[PET-OMAD-S (machine-learned potential)] Sr2AuGe3 [Fmmm], Zn on the Au site, site fraction 1/4: substitution energy = 0.8 eV
[HSE] AcZnPO [P4/nmm], (100) surface plane, 14.3-Å-thick slab: calculated bandgap = 1.7 eV
[r²SCAN+SOC] ScCu5Ga7 [Cm], Al on the Ga site (next to 4 Cu, 9 Ga and 1 Sc), site fraction 1/14 (remark: doubtful: it includes the strain energy of another functional's geometry): substitution energy = -0.1 eV
[HSE] In2Ga4P5As [R3], N on the P site (next to 4 Ga), site fraction 1/10: calculated largest spacing between adjacent energy levels near the Fermi level = 0.692 eV, calculated E_gap (HOMO-LUMO) = 0.692 eV
[r²SCAN] YIrSi3 [I4mm]: calculated bandgap = 0.0 eV
[HSE] BaZn2Bi2 [I4/mmm]: calculated bandgap = 0.0 eV
[r²SCAN] InAlGa2P2Sb2 [P1]: hole effective mass (harmonic mean over directions) = 0.190 m_0, polycrystalline shear modulus in the Voigt-Reuss-Hill approximation = 38.71 GPa, Hill Young's modulus EH = 97.00 GPa, excess enthalpy over a mechanical mixture of C2 InGa3P2Sb2 and C2 InAl3P2Sb2 = 1.034 meV/atom, Voigt-Reuss-Hill Poisson ratio ν_VRH = 0.253, empirical-model Hv = 5.846 GPa
[r²SCAN] Ti4TaNb3Ru8 [R-3m], W on the Ti site (site 1 of 2), x_W = 25%: length of lattice vector a = 4.396 angstrom, cell parameter along the c axis = 43.51 angstrom, average distance from the impurity site to the 8 nearest atoms = 2.805 angstrom, relative change in volume per atom = 0.444 %
[HSE] ScTi4Ir5 [P4/mmm], (110) surface, 6.2 Å film: density of states N(E) averaged over approximately EF ± 0.2 eV = 0.506 states/eV per atom
[SOGGA] Zr2AuC [P63/mmc], Si on the C site, site fraction 1/8 (remark: doubtful: it includes the strain energy of another functional's geometry): substitution energy = 1.9 eV
[HSE12] Ti2Pt3 [Cmcm]: density of states N(E) averaged over approximately EF ± 0.2 eV = 0.375 states/eV per atom
[HSE] CaCuAs [P-6m2], (11-20) surface plane, 4.1-Å-thick slab: calculated lowest direct bandgap = 0.752 eV
[MS0] MoRh [P4/mmm] (remark: doubtful: it includes the strain energy of another functional's geometry): formation energy from the elements = -0.2 eV per atom
[SOGGA11-X] Cd2Hg4S3Se3 [Cm]: optical transition energy (median) = 6.841 eV
[GGA-PBEsol] YPdAs [P63mc], (11-20) surface plane, 4.3-Å-thick slab: VBM depth below vacuum = 4.4 eV
[GGA-PBEsol] rock-salt vanadium nitride [Fm-3m]: calculated bandgap = 0.0 eV; vs observed: band gap 0 eV (NaCl type, a metal, no gap)
[HSE06+D3(BJ)] ZrSe2 [P63mc], Sb substituting for Se (site 2 of 2), 1 in 16 (remark: doubtful): total spin moment per cell = 0.000 Bohr magnetons, maximum spin magnetic moment on a single atom = 0.001 Bohr magnetons
[HSE] Ga5NPAs3 [Cm], (010) surface plane, 5.7-Å-thick slab: specific surface energy = 0.7 J/m^2
[HSE] ZrGeO4 [I41/amd], (110) surface, 11.9 Å film: calculated lowest direct bandgap = 5.534 eV
[PET-MAD-S 1.6 (machine-learned potential)] Au3In4Bi3 [P3m1]: formation energy from the elements = -0.1 eV per atom
[GGA-PBEsol] Cu2InSb [Pmc21]: density of states N(E) averaged over approximately EF ± 0.4 eV = 0.308 states/eV per atom, polycrystalline shear modulus in the Voigt-Reuss-Hill approximation = 28.76 GPa, Hill Young's modulus EH = 77.67 GPa, highest Γ-point phonon frequency of the simulation cell = 197.3 cm-1, Voigt-Reuss-Hill Poisson ratio ν_VRH = 0.350, polycrystalline longitudinal sound velocity = 3.836 km s⁻¹
[r²SCAN+D3(BJ)] Cu2Sb2S5 [C2/m], sheet, 1 layer: average nearest-neighbor distance = 2.292 angstrom, vertical distance between the top and bottom atoms = 5.662 angstrom, length of lattice vector a = 3.795 angstrom, b lattice parameter = 6.129 angstrom
[HISS] Fe2Pt3Ni3 [I4122], neutral Fe on the Pt site (next to 4 Fe, 4 Ni and 4 Pt), cell size N_atoms = 32: density of states N(E) averaged over approximately EF ± 0.4 eV = 0.259 states/eV per atom, DOS spin polarization near EF = -30.92 %, total spin moment per cell = 45.36 Bohr magnetons, maximum spin magnetic moment on a single atom = 3.586 Bohr magnetons
[SevenNet-0 (machine-learned potential)] VPtB [Cmcm]: bulk elastic modulus = 287 GPa
[GGA-PBEsol] Au5Ag [P-62m], (10-10) surface, 12.9 Å film: work function Φ = 5.0 eV
[rVV10] AgNCO [P21/m], Mn on the Ag site, site fraction 1/8: total spin moment per cell = 4 Bohr magnetons, maximum spin magnetic moment on a single atom = 3.431 Bohr magnetons
[LDA] ZrTeS4 [Pmn21], Br substituting for S (site 1 of 4), 1 in 16: calculated largest spacing between adjacent energy levels near the Fermi level = 1.023 eV, calculated E_gap (HOMO-LUMO) = 0.000 eV
[GGA-PBEsol] Y4Zr2As5P [Cm]: volume = 22 Å^3/atom
[HSE] PbCd3SSe3 [Pmm2], neutral Se on the Pb site, 32-atom supercell, elemental reference states: ΔEf = 1.3 eV
[mBJ] BaPb2Ti3O9 [Pm], neutral Ba on the Pb site (site 1 of 2), cell size N_atoms = 30: calculated largest spacing between adjacent energy levels near the Fermi level = 2.682 eV, calculated E_gap (HOMO-LUMO) = 2.682 eV
[r²SCAN] Mg3CdZn2O6 [Pmm2], Hg on the Zn site (site 1 of 2), site fraction 1/8: calculated largest spacing between adjacent energy levels near the Fermi level = 1.325 eV, calculated E_gap (HOMO-LUMO) = 1.325 eV
[r²SCAN] SnSi5 [P3m1], B on the Si site (site 1 of 10), site fraction 1/30: density of states N(E) averaged over approximately EF ± 0.4 eV = 0.064 states/eV per atom